DFT results

[r²SCAN] triclinic Li₂W₂O₇ (P-1): density = 6.03 g/cm³, energy above competing phases = -3 meV/atom, cohesive energy = 5.93 eV/atom
[r²SCAN] orthorhombic ZnAlON (Pmc2₁): density = 4.61 g/cm³, energy above competing phases = -10 meV/atom, cohesive energy = 4.86 eV/atom
[r2SCAN+rVV10] Ni3Bi2Se2 (C2/m): density = 9.34 g/cm³, energy above competing phases = -13 meV/atom, cohesive energy = 3.85 eV/atom, states at Fermi level = 0.31 per eV per atom; vs measured: density 9.21 g/cm³ (Bi2Ni3S2 type (parkerite), single crystal, X-ray density, X-ray diffraction)
[r2SCAN+U] YCrSbO6 (P-31c): density = 5.42 g/cm³, energy above competing phases = 51 meV/atom
[BEEF-vdW] orthorhombic RbAg₃Al₂ (Cmcm): density = 5.26 g/cm³, energy above competing phases = -23 meV/atom, states at Fermi level = 0.30 per eV per atom
[r2SCAN+rVV10] rhombohedral GdThSb₂ (R-3m): density = 8.45 g/cm³, energy above competing phases = 0 meV/atom, cohesive energy = 5.29 eV/atom, states at Fermi level = 0.45 per eV per atom
[r²SCAN] orthorhombic Dy₂ThRu (Pnma): density = 9.97 g/cm³, energy above competing phases = -30 meV/atom, states at Fermi level = 0.83 per eV per atom
[r²SCAN] tetragonal MnGe (P4/mmm): density = 6.95 g/cm³, energy above competing phases = 128 meV/atom, cohesive energy = 3.58 eV/atom, states at Fermi level = 0.56 per eV per atom
[r²SCAN] ThNi2 (P6/mmm): density = 10.67 g/cm³, energy above competing phases = 33 meV/atom, cohesive energy = 5.43 eV/atom, states at Fermi level = 1.08 per eV per atom
[r²SCAN] rhombohedral Y₆B (R-3), spin-paired calculation: density = 4.19 g/cm³, cohesive energy = 4.37 eV/atom, states at Fermi level = 1.702 per eV per atom
[r²SCAN] orthorhombic SmIr₂B₂ (Fddd): density = 12.48 g/cm³, energy above competing phases = -48 meV/atom, states at Fermi level = 0.40 per eV per atom
[r²SCAN] cubic BiMg₂O₄ (Fd-3m): density = 6.21 g/cm³, energy above competing phases = 58 meV/atom, cohesive energy = 4.54 eV/atom, states at Fermi level = 0.04 per eV per atom